Simulation summary

DFT-LDA run on Cs2Cd2OSe2 (space group #12) (remark: doubtful: it includes the strain energy of another functional's geometry) finished: heat of formation = -1.1 eV per atom
HSE06 hybrid DFT run on Sr2Zn2As3 (space group #12), substitutional Cd on the Zn site (site 1 of 2), 1 in 12 finished: substitution energy E_sub = 0.2 eV
BEEF-vdW run on BaIrGa6 (space group #123) finished: density of states N(E) averaged over approximately EF ± 0.4 eV = 0.398 states/eV per atom
DFT (PBEsol) run on HfVGe(100) (space group #129), 7.3 Å film finished: surface formation energy = 2.6 J/m2
HSE06 hybrid DFT run on CrPO5 (space group #9), substitutional Mo on the Cr site, 1 in 4 finished: calculated widest gap in the density of states around EF = 2.181 eV, calculated occupied-unoccupied gap = 2.181 eV, net spin magnetic moment per cell = 4 μ_B, highest spin moment of any atom = 1.666 μ_B
r2SCAN+rVV10 run on Cs2AgFeCl6 (cesium silver iron chloride) (space group #225) (remark: not the ground state) finished: total magnetic moment per atom = 0.5 μB/atom
HSE06 hybrid DFT run on CaAgF4(001) (space group #88), 10.1 Å film finished: work function Φ = 6.5 eV
DFT (PBEsol) run on cubic perovskite BaMoO3 (space group #221), substitutional Ag on the Mo site, 1 in 8 finished: density of states N(E) averaged over approximately EF ± 0.4 eV = 0.416 states/eV per atom
r2SCAN meta-GGA run on IrSb2(001) (space group #14), 6.1 Å film finished: mean nearest-neighbour distance = 2.586 Å, z_max − z_min of the slab's atomic positions = 4.261 Å, minimum nearest-neighbour distance = 2.556 Å
r2SCAN+D3(BJ)-ATM run on Si2CN4 (space group #41), substitutional Rh on the Si site, 6.25% Rh finished: net spin magnetic moment per cell = 1 μ_B, highest spin moment of any atom = 0.358 μ_B
HSE12s run on NaBH3 (space group P-1), neutral H vacancy (site 3 of 3), 60-atom cell finished: calculated widest gap in the density of states around EF = 2.425 eV, calculated occupied-unoccupied gap = 2.425 eV, net spin magnetic moment per cell = 1 μ_B, highest spin moment of any atom = 0.111 μ_B
r2SCAN+SOC run on Ru3PtGa4 (space group #166), neutral Pt vacancy, 32-atom cell finished: density of states N(E) averaged over approximately EF ± 0.4 eV = 0.388 states/eV per atom
r2SCAN meta-GGA run on Fe5Si3 (space group #140) finished: density of states N(E) averaged over approximately EF ± 0.4 eV = 0.517 states/eV per atom, spin polarization near the Fermi level = -53.61 %, highest spin moment of any atom = 2.205 μ_B [lab value: Fe5Si3 (Mn5Si3 type, P63/mcm): ordered moment 1.55 μB (for Fe, other of two inequivalent Fe sites)]
r2SCAN meta-GGA run on In5P4As (space group C2/m), neutral In vacancy (site 1 of 3), 30-atom cell finished: mean outward NN displacement Δr around the defect = 0.116 Å, greatest distance moved by any host atom = 0.144 Å
v2-sregTM run on Sc2Zn2Sn, slab model of the (100) surface, about 10 Å thick (on the ordered crystal's own axes), with Y for the outermost Sc finished: calculated Eg = 0.0 eV
r2SCAN meta-GGA run on TaPd5Zn4 (space group #123) finished: density of states N(E) averaged over approximately EF ± 0.4 eV = 0.323 states/eV per atom
HISS run on HfZrAl4 (space group #216), neutral Zr vacancy, 24-atom cell finished: density of states N(E) averaged over approximately EF ± 0.4 eV = 0.306 states/eV per atom
DFT (PBEsol) run on Co7Ge3Si (space group P3m1), Ni substituting for Co (next to 6 Co, 2 Ge and 3 Si), 1 in 21 finished: substitution energy E_sub = -0.2 eV
r2SCAN+D3(BJ) run on MnS2O6F2 (space group P-3), sheet, 2 layers finished: calculated Eg = 4.2 eV
r2SCAN meta-GGA run on HfCo4Al3 (space group P4/mmm), Nb substituting for Hf, 1 in 4 finished: unit-cell edge length a = 4.130 Å, lattice parameter c = 5.815 Å, mean dopant–neighbour distance over the 8 closest atoms = 2.530 Å, change in cell volume per atom = -0.429 %
HSE06 hybrid DFT run on Zr2NiS4 (space group Cm), (010) surface, 9.1 Å film finished: mean nearest-neighbour distance = 2.319 Å, z_max − z_min of the slab's atomic positions = 7.738 Å, minimum nearest-neighbour distance = 2.109 Å
r2SCAN meta-GGA run on LaInZnTe3 (space group P21/m) finished: atomic volume = 36 A^3/atom
HSE06 hybrid DFT run on InAu2Sb (space group #123) (remark: doubtful: it includes the strain energy of another functional's geometry) finished: heat of formation = -0.1 eV per atom
r2SCAN meta-GGA run on Y17SbB36 (space group #166) finished: density of states N(E) averaged over approximately EF ± 0.4 eV = 0.265 states/eV per atom
HSEsol run on Li2HfBr6 (space group #162), nanosheet, 1 layer finished: conduction band minimum below the vacuum level = 3.6 eV
Stillinger-Weber (force field) run on Hg3SSe2 (space group #36) finished: G_VRH = 20.47 GPa, Hill Young's modulus EH = 54.81 GPa, Poisson's ratio (Voigt–Reuss–Hill average) = 0.339, longitudinal wave velocity of the polycrystalline aggregate = 3.222 km s⁻¹, vt (polycrystal) = 1.591 km s⁻¹, Debye temperature from elastic constants = 177.0 K
vdW-DF2 run on TaPd5Al4 (space group #123) (remark: doubtful: it includes the strain energy of another functional's geometry) finished: heat of formation = -0.6 eV per atom
r2SCAN meta-GGA run on Hf3Ni2Zn9 (space group Immm), (010) surface, 9.1 Å film finished: surface formation energy = 1.6 J/m2
DFT (PBEsol) run on Fe3Co4Ge2(0001) (space group #164), 22.1 Å film finished: total magnetic moment per atom = 1.4 μB/atom
r2SCAN meta-GGA run on Ca2Pt3ZnSi4 (space group #115), neutral Si vacancy (site 3 of 3), 40-atom cell finished: density of states N(E) averaged over approximately EF ± 0.4 eV = 0.356 states/eV per atom
DFT (PBEsol) run on Na2AgAsS4(100) (space group #82), 10.5 Å film finished: ionization energy = 5.5 eV
r2SCAN meta-GGA run on MoCo3Ni4(100) (space group #139), 6.9 Å film finished: density of states N(E) averaged over approximately EF ± 0.2 eV = 0.977 states/eV per atom, spin polarization near the Fermi level = -24.95 %, highest spin moment of any atom = 2.174 μ_B